DFT results

When CaZrO3 [Amm2] is calculated with WC, the calculated band gap is 3.65 eV.

We ran r2SCAN+D4+SOC on Ga3InN3Sb [Cm] (remark: doubtful: it includes the strain energy of another functional's geometry) and found that its E_form is -0.18 eV atom⁻¹.

When NiPd3Mn2 [C2/m] is calculated with AM05, the net spin moment is 1.52 μB/atom.

We ran SevenNet-l3i5 (machine-learned potential) on Zr2GaB [R-3m] (-1% biaxial strain in the (11-20) plane) and found that its E_strain is 1.820 meV atom⁻¹ and its direction-averaged in-plane stress σip (positive for tension) is -1.659 GPa.

We ran GGA-PBEsol on AlCsSe2 [C2/c] and found that its hole conductivity effective mass (directional harmonic mean) is 1.345 m₀, its arithmetic mean of the Voigt and Reuss shear moduli is 7.42 GPa, its Young's modulus (Voigt–Reuss–Hill average) is 19.02 GPa, its Poisson's ratio (Hill) is 0.282 and its vL (polycrystal) is 2.483 km s⁻¹.

We ran TM on NbSn2S5Se [P3m1] (-0.75% uniaxial strain along [11-20]) and found that its near-Fermi-level density of states (DOS, window half-width ≈ 0.2 eV) is 0.268 states/eV per atom.

We ran HSEsol on NiIrSi [P4/nmm] and found that its near-Fermi-level density of states (DOS, window half-width ≈ 0.2 eV) is 0.570 states/eV per atom.

When InTi3 [Cmcm] is calculated with r2SCAN+rVV10, the cell volume per atom is 17.8 Å3/atom.

We ran GGA-PBEsol on Ni7LuO12 [Im-3] (remark: doubtful) and found that its E_form is -1.19 eV atom⁻¹.

We ran r²SCAN on PtCo3Fe3Mn [Pmm2] ((010)-plane biaxial strain: +0.8%) and found that its cell volume per atom is 12.4 Å3/atom.

When Ti2YBaO6 [P4/mmm] is calculated with MACE-MPA-0 (machine-learned potential), the arithmetic mean of the Voigt and Reuss shear moduli is 87.62 GPa, the Young's modulus (Voigt–Reuss–Hill average) is 225.6 GPa, the C11 is 295.7 GPa, the C12 is 126.8 GPa, the C13 is 105.5 GPa and the C33 is 323.8 GPa.

When β-tellurium dioxide [Pbca] (+1.6% [001] uniaxial strain, lateral dimensions fixed) is calculated with rev-vdW-DF2, the electron effective mass is 0.51 m₀.

We ran SevenNet-l3i5+D3(BJ) (machine-learned potential) on ZnHgMgTe3 [Imm2] and found that its E_form is -0.43 eV atom⁻¹.

We ran PET-MAD-S 1.6 (machine-learned potential) on V2Ti2C3 [C2/m] ((001)-plane biaxial strain: -1.5%) and found that its cell volume per atom is 10.5 Å3/atom.

We ran MACE-MPA-0 (machine-learned potential) on Cd2SnGeBi4 [Ama2] and found that its bulk modulus is 31 GPa.

When Al7PAs2Sb4 [R3m] (P = 6 GPa) is calculated with r2SCAN+D4, the hole conductivity effective mass (directional harmonic mean) is 0.308 m₀.

We ran r2SCAN+rVV10 on Ni2Se3 [R-3] and found that its cell volume per atom is 17.1 Å3/atom.

We ran HSE06 on AuInSb [I4mm] and found that its cell volume per atom is 23.2 Å3/atom.

We ran PET-OMat-S (machine-learned potential) on SnIn2GeTe4 [P2/m] and found that its E_form is -0.25 eV atom⁻¹.

When C24H20ClNO2Te2 [P-1] is calculated with r2SCAN+D3(BJ), the cell volume per atom is 11.1 Å3/atom.

When Mg2CdZnTe4 [Cm] is calculated with PET-OMAD-S (machine-learned potential), the E_form is -0.59 eV atom⁻¹.

When Cu2ZnPbS2Se2 [Fmm2] is calculated with GGA-PBEsol, the bulk modulus is 67 GPa.

When CoRhCaP2 [I-4m2] ((100)-plane biaxial strain: +0.75%) is calculated with GGA-PBEsol, the net spin moment is 0.12 μB/atom.

When ScZr2Au3Al3 [Amm2] is calculated with GGA-PBEsol, the E_form is -0.73 eV atom⁻¹.